- TiSi₂ (111) (Fddd)/monoclinic HfO₂ (111̄) interface: r2SCAN+rVV10 minimum interfacial distance 1.68 angstrom, interface dipole potential 0.981 eV
- Al (100)/Y₂O₃ (110) interface: r2SCAN+rVV10 minimum interfacial distance 1.78 angstrom, interface dipole potential 2.64 eV
- Fd-3m HfMo2(100) on I4mm BaSrTi2O6(100) [perovskite (110)]: r2SCAN+rVV10 minimum interfacial distance 2.07 angstrom, interface dipole potential -0.123 eV
- LaMg (100)/Sr₂TiO₄ (001) interface: r2SCAN+rVV10 minimum interfacial distance 2.30 angstrom, interface dipole potential 1.35 eV
- TiGe₂ (111)/GdNbO₄ (110) interface: r2SCAN+rVV10 minimum interfacial distance 1.90 angstrom, interface dipole potential 1.80 eV
- Fm-3m NbN(100) on I-43d Th3P4(100): r2SCAN+rVV10 minimum interfacial distance 2.36 angstrom, interface dipole potential 0.0740 eV
- Co₂FeGa (111)/GaGeTe (0001) interface: r2SCAN+rVV10 minimum interfacial distance 2.63 angstrom, interface dipole potential 0.123 eV
- Pm-3m CoGa(110) on P-3m1 La2O3(01-11): r2SCAN+rVV10 minimum interfacial distance 1.94 angstrom, interface dipole potential 1.63 eV
- P-3m1 PtTe2(0001) on P63/mmc MoSe2(0001): r2SCAN+rVV10 minimum interfacial distance 3.58 angstrom, interface dipole potential -0.0642 eV
- Pd (100)/Bi₂O₂Se (112) interface, fit 2: r2SCAN+rVV10 minimum interfacial distance 2.42 angstrom, interface dipole potential 1.05 eV
- Fm-3m Cu(111) on P-3c1 Mg4Ta2O9(0001): r2SCAN+rVV10 minimum interfacial distance 2.49 angstrom, interface dipole potential 1.37 eV
- Ti₃AlN (100)/MgAl₂O₄ (100) interface: r2SCAN+rVV10 minimum interfacial distance 1.87 angstrom
- Fm-3m Al(110) on Fdd2 Ba3P4(010): r2SCAN+rVV10 minimum interfacial distance 2.40 angstrom, interface dipole potential 1.36 eV
- Au (111)/orthorhombic BiVO₄ (010) interface, fit 2: r2SCAN+rVV10 minimum interfacial distance 2.39 angstrom, interface dipole potential 0.0134 eV
- Cmcm ZrSi2(010) on P21 HfZrO4(001) [ferroelectric hafnia (100)]: r2SCAN+rVV10 minimum interfacial distance 2.26 angstrom, interface dipole potential -0.450 eV
- P63/mmc C(0001) on Fd-3m Ge(100): r2SCAN+rVV10 minimum interfacial distance 3.37 angstrom, interface dipole potential -0.194 eV
- Cmcm CsCuO(010) on Fd-3m Si(111), fit 4: r2SCAN+rVV10 minimum interfacial distance 3.65 angstrom
- Pnma Co2Si(100) on P63mc CdS(11-20): r2SCAN+rVV10 minimum interfacial distance 2.17 angstrom, interface dipole potential -0.499 eV
- Au (111)/AgScSe₂ (101̄0) interface: r2SCAN+rVV10 minimum interfacial distance 2.56 angstrom
- P63/mmc C(0001) on P63/mmc BN(0001): r2SCAN+rVV10 minimum interfacial distance 3.35 angstrom, interface dipole potential -0.0810 eV
- AlB2-type YSi₂ (101̄0)/Ba₂SnO₄ (001) interface: r2SCAN+rVV10 minimum interfacial distance 1.93 angstrom, interface dipole potential 3.91 eV
- Ca₄Sb₂O (001)/Si (111) interface, fit 3: r2SCAN+rVV10 minimum interfacial distance 2.73 angstrom
- AuSn₄ (001)/AlSb (110) interface: r2SCAN+rVV10 minimum interfacial distance 2.53 angstrom, interface dipole potential -0.251 eV
- Ag (110)/KNdS₂ (101̄4) interface: r2SCAN+rVV10 minimum interfacial distance 2.56 angstrom, interface dipole potential 1.31 eV